ωB97M-V//ωB97X-D3(BJ) gives gaseous Zn(CF3) (name: (trifluoromethyl)zinc) a Zn 4s share of the orbital emptied by vertical ionization of 54 %, a C 2s share of the orbital emptied by vertical ionization of 14 %, a C 2p share of the orbital emptied by vertical ionization of 11 %, a F 2p share of the orbital emptied by vertical ionization of 8 %, a share of the orbital emptied by vertical ionization that lies outside the free atoms' occupied shells of 14 % and a root-mean-square radius of the orbital emptied by vertical ionization of 1.8 Å.

HSE06 on r2SCAN geometries gives an O atom (bonded to 3 Ga at 1.85 to 1.87 Å) in amorphous-phase Ga2O3 (quenched, defect-free, sample ID 2) (remark: such values missed their lab check; a learned potential made the glass) a quadrupole coupling C_Q of ¹⁷O of 6.03 MHz.

DFT-HSE06 predicts that Al on La's site in hexagonal La2O3 [P-3m1] (in its lowest form at each charge) (remark: not checked against measurements) has a relaxation volume (charge +1, Fermi level at the valence band top) of -2.9 Å³ and a relaxation volume (charge +1, Fermi level at the conduction band bottom) of -2.1 Å³.

r2SCAN+rVV10//PBE0-D3(BJ) predicts that the gas-phase reaction BH2Br → BH + HBr (remark: not checked against measurements) has a reaction enthalpy at 298 K of 453.4 kJ/mol.

DFT-r2SCAN predicts that a free-standing (010) slab, 0.31 nm thick, of rhodium monosilicide [Pnma] (2 monolayers, 300 K, transport along [100]) (remark: not checked against measurements; very sensitive to the Fermi level) has a ballistic conductance per width (Fermi level shifted by -0.2 eV) of 2.57 G₀/nm, a ballistic conductance per width (Fermi level shifted by -0.1 eV) of 2.45 G₀/nm, a ballistic conductance per width (Fermi level shifted by +0.1 eV) of 1.47 G₀/nm and a ballistic conductance per width (Fermi level shifted by +0.2 eV) of 2.16 G₀/nm.

vdW-DF2 gives CH2 on θ = 0.25 ML O (hcp hollows, 2×2) on Ru(0001) (intact molecule, surface coverage 0.99 nm^-2) (remark: not checked against measurements) an adsorption energy (negative if bound) of -3.50 eV.

r2SCAN+rVV10//rev-vdW-DF2 predicts that the reaction SiH2OCH(CH2N(CH3)2)(CH3)* → dmap* + SiH2* on Si-terminated NiSi2(111) (dmap: 1-dimethylamino-2-propoxide) (remark: not checked against measurements) has a reaction energy (each species adsorbed separately) of -0.09 eV.

LAK on r2SCAN geometries predicts that an In atom (neighbours O at 2.02, 2.08, 2.08 and 2.18 Å; nearest metal Ga at 3.32 Å; 4.49 Å from the defect) at an O vacancy holding one H (charge 0; as H on metal; the missing O was bonded to 1 In, 1 Ga and 1 Zn; nearest metals Ga at 1.6 Å, In at 1.8 Å, Ga at 2.6 Å, Ga at 3.5 Å and Ga at 3.6 Å) in amorphous InGaZnO4 (remark: a learned potential made the glass; the structure isn't a minimum in HSE06; this form is never the stable one in HSE06) has a net s spin on the atom (in its PAW sphere) of 0.001 electrons, a net p spin on the atom (in its PAW sphere) of 0.001 electrons and a net d spin on the atom (in its PAW sphere) of 0.000 electrons.

DFT-r2SCAN predicts that K on Ti's site in amorphous Ti42C17N41 (mean over sites) (remark: not checked against measurements; a learned potential made the glass; some hops differ from the host atom's; only 1 site gave a value; sites were chosen for an easy hop of the host's atom) has an activation energy of the vacancy hop relative to Ti's own (barrier difference less binding) of -0.95 eV.

scalar-relativistic r2SCAN predicts that a pair of neutral Mn and Sb atoms in vacuum (most stable electronic state found) has an energy of the next electron configuration found above the lowest (1.6 Å apart) of 0.22 eV, an energy of the next electron configuration found above the lowest (1.8 Å apart) of 0.27 eV, an energy of the next electron configuration found above the lowest (2 Å apart) of 0.47 eV, an energy of the next electron configuration found above the lowest (2.2 Å apart) of 0.54 eV and an energy of the next electron configuration found above the lowest (2.4 Å apart) of 0.51 eV.

rev-vdW-DF2 predicts that the band of the antisymmetric deformation of CH3 bonded to N (mixed with the umbrella of CH3 bonded to N; the higher in wavenumber of 2 such; 2 modes per cell) at the reacting site after the step SiMe3(NMe2) → SiMe3* + NMe2* on bare monoclinic HfO2(-111) (1.3 nm² cell) (remark: such values missed their lab check in r2SCAN+rVV10; the product may have lower forms) has a harmonic wavenumber (intensity-weighted mean) of 1479 cm-1.

ωB97M-V//ωB97X-D3(BJ) predicts that the gas-phase dissociation MoCpH(CO)3⁻ (rearranged) → MoCpH(CO)2⁻ + CO (remark: not checked against measurements; far from the other functionals) has a dissociation energy at 0 K of 0.42 eV.

HSE06 on r2SCAN+rVV10 geometries predicts that La-doped wurtzite AlN with La on 16.7% of cation sites ((0001)-oriented film at -1% biaxial strain, single Al40La8N48 special quasirandom structure, lowest unconstrained polarization-switching path found for 48 formula units) (remark: not checked against measurements) has a switching barrier of 46.0 meV per formula unit.

r2SCAN+rVV10 gives barium-doped HfO2 in the polar Pca2_1 phase, Ba on 3.12% of cation sites with compensating V_O on 1.56% of O sites ((001) film, +3% biaxial strain, Hf31BaO63 SQS cell, single domain, axis 1 = long axis, axis 3 ∥ P (fluorite reference)) (remark: not checked against measurements) an elastic constant C44 of 81 GPa, an elastic constant C55 of 41 GPa and an elastic constant C66 of 87 GPa.

ωB97X-D3(BJ) predicts that gaseous AsH2(NEtMe) (name: (ethylmethylamino)arsine) has a zero-point energy of 3.475 eV.

scalar-relativistic r2SCAN predicts that a pair of neutral Be and Sr atoms in vacuum (for the lowest state found, signed by the polarity of the strontium end) has a dipole moment (0.1 Å apart) of 0.57 D, a dipole moment (0.125 Å apart) of 0.46 D, a dipole moment (0.15 Å apart) of 0.39 D, a dipole moment (0.2 Å apart) of 0.39 D, a dipole moment (0.25 Å apart) of 0.48 D and a dipole moment (0.3 Å apart) of 0.41 D.

r2SCAN + Landauer transport predicts that the (31-41) boundary between twin-related grains of close-packed hexagonal Zr (remark: this method missed its lab check; a lower structure may exist; may depend on the cell's size) has a specific resistance of 3.03 fΩ m², a mean electron reflection probability of 59.4 % and a Landauer conductance per area of 0.1965 ×10¹⁵ S/m².

DFT (LDA) gives the 8-formula-unit perovskite SrTiO3 cell containing 1 Mg in place of Ti and 1 vacant O site (lowest-energy ordering sampled, stress-free Pm structure, pseudocubic axes labeled so that a ≤ b ≤ c) (remark: the same calculation in r2SCAN+rVV10 missed its lab check; the cell is polar, so this may be a frozen ferroelectric's response; omits the quantum motion that keeps real SrTiO3 non-polar) a soft-mode frequency along a of 101 cm-1, a soft-mode frequency along b of 101 cm-1, a soft-mode frequency along c of 92 cm-1, a soft-mode share of the ionic permittivity along a of 0.25, a soft-mode share of the ionic permittivity along b of 0.27 and a soft-mode share of the ionic permittivity along c of 0.56.

B2GP-PLYP-D3(BJ)//ωB97X-D3(BJ) gives the removal of one chlorine atom from an isolated ZnCl2(CO) molecule to leave ZnCl(CO) (remark: not checked against measurements; a ligand is only loosely held, with no true bond) a bond dissociation energy at 0 K of 4.41 eV.

RPBE predicts that Si dangling-bond defect of the Si_2O≡Si type near the interface of HfO2 on Si(001) (0.4 Å into the Si from interface 1, the upper (001) face of Si against HfO2, total charge 0, reaction: Si• + HF → Si-F + H) (remark: one path at one site in one model; the released atom ends up bonded, not free; an end point may not be fully relaxed; more than one step, with one saddle converged; not checked against measurements) has an energy of the transition state relative to the neutral dangling bond alone and HF in the gas of 0.73 eV.

HSE06 on r2SCAN geometries predicts that boron monoarsenide [F-43m] (tensile axis ∥ [111], all other σ_ij = 0) (remark: on a coarse k-mesh that may miss the band edges) has a band gap (at r2SCAN's highest stress) of 1.01 eV.

LAK ΔSCF on r2SCAN geometries gives an O atom (bonded to 2 Hf at 2.00 to 2.06 Å and 1 W at 2.01 Å; 1.9 Å into the monoclinic HfO2(010) from the electrode's outer plane) in a stack of monoclinic HfO2(010) sandwiched between W(110) electrodes with 5.6 additional O atoms/nm² (remark: atoms' shifts narrowly missed their lab check; one small model of the interface; the shift's zero is unsure by a few tenths of an eV) a core-level O 1s binding-energy shift (relative to the mean line 3 to 5.5 Å from the metal in the monoclinic HfO2(010)) of -0.73 eV.

DD-RSH-CAM gives tantalum at the gallium position in zincblende gallium(III) phosphide [F-43m] an emission width at 300 K (electron capture at charge +1) of 0.21 eV.

r2SCAN+rVV10 gives the reaction MoO2Cl* + H2 → MoHO2* + HCl on amorphous WO3 with 4.1 OH per nm² (a model of tungsten's native oxide), carrying the product of O-H* + MoO2Cl2 → O-MoO2Cl* + HCl (1.46 nm² cell) (remark: one patch of a glass that a learned potential made; the precursor's own reaction is doubtful) a length of the new Mo-H bond in the product of 1.71 Å.